First-principles data

θ-CuGa$_{2}$, -1.5% equibiaxial strain in (001) by MACE-MPA-0 (machine-learned potential) -> lowest q = 0 optical phonon frequency ν$_{opt}$ (minus sign if imaginary) 72.10 cm⁻¹